- gaseous C2F3Br⁺, doublet, cation of: bromotrifluoroethylene: ωB97X-D3(BJ) E_ZPE 0.557 eV, smallest harmonic wavenumber 119 1/cm, highest harmonic frequency ω_max 1655 1/cm
- gaseous SnH2(NMe3)⁻, doublet, in loosely held pieces, anion of: dihydrido(trimethylamine)tin: ωB97X-D3(BJ) E_ZPE 3.567 eV
- gaseous ClF5, name: chlorine pentafluoride: ωB97X-D3(BJ) E_ZPE 0.391 eV, smallest harmonic wavenumber 292 1/cm, highest harmonic frequency ω_max 782 1/cm
- gaseous Ti(C5Me5)⁻, triplet, anion of: (pentamethylcyclopentadienyl)titanium: ωB97X-D3(BJ) (remark: a ground state's spin is unsure) E_ZPE 6.024 eV
- gaseous ZnEt(OSiMe3)⁺, doublet, cation of: ethyl(trimethylsiloxo)zinc: ωB97X-D3(BJ) E_ZPE 4.855 eV
- gaseous FeBr(CO), name: bromo(carbonyl)iron: ωB97X-D3(BJ) E_ZPE 0.229 eV, smallest harmonic wavenumber 32 1/cm, highest harmonic frequency ω_max 2139 1/cm
- gaseous TaFCl⁻, triplet, anion of: chlorofluorotantalum: ωB97X-D3(BJ) (remark: a ground state's spin is unsure) E_ZPE 0.066 eV
- gaseous MoCl3(NH2)⁻, quartet, anion of: amidotrichloromolybdenum: ωB97X-D3(BJ) E_ZPE 0.782 eV, smallest harmonic wavenumber 69 1/cm, highest harmonic frequency ω_max 3662 1/cm
- gaseous GaMe2(SiH3), name: dimethyl(silyl)gallium: ωB97X-D3(BJ) E_ZPE 2.605 eV
- gaseous TaCl4(OSiMe3)⁺, doublet, in loosely held pieces, cation of: tetrachloro(trimethylsiloxo)tantalum: ωB97X-D3(BJ) E_ZPE 3.208 eV
- gaseous CHBr2⁻, singlet, anion of: dibromomethyl radical: ωB97X-D3(BJ) E_ZPE 0.388 eV
- gaseous Ti(NEtMe)2⁻, doublet, anion of: bis(ethylmethylamido)titanium: ωB97X-D3(BJ) E_ZPE 5.947 eV